MgRhCo2C in P4/mmm, no. 123 | r²SCAN | calculated band gap: 0.00 eV
Rh2In3 in P-3m1, no. 164 | PBEsol+DMFT | largest lasting moment of a d shell in the paramagnet: 0.053 μB | largest instantaneous moment of a d shell: 1.133 μB | mass enhancement of the quasiparticles: 1.083
Ba2Ca4Si3GeO14 in Pm | r²SCAN | energy of formation: -3.10 eV/atom
La3RuSn in Pm-3m, no. 221 | GGA-PBEsol | bulk modulus: 59 GPa
CsGaCdCl6 in P312, no. 149 | PET-OMAD-S (machine-learned potential) | shear modulus (Hill average): 6.54 GPa | Young's modulus (Hill average): 17.47 GPa | elastic constant C11: 33.51 GPa | elastic constant C12: 17.96 GPa | elastic constant C13: 11.47 GPa | elastic constant C33: 19.89 GPa
CsAuS2 in Cmcm | r²SCAN | hole mass (harmonic mean over directions): 1.099 m_e
YHfCoGe2 in I-4m2 | MACE-MPA-0 (machine-learned potential) | shear modulus (Hill average): 48.95 GPa | Young's modulus (Hill average): 127.0 GPa | elastic constant C11: 149.2 GPa | elastic constant C12: 81.01 GPa | elastic constant C13: 72.04 GPa | elastic constant C33: 198.4 GPa
CaCuAsF in P4/nmm, no. 129, lattice fixed to that of SrCuAsF | GGA-PBEsol | density of states within about 0.2 eV of the Fermi level: 0.419 states/eV per atom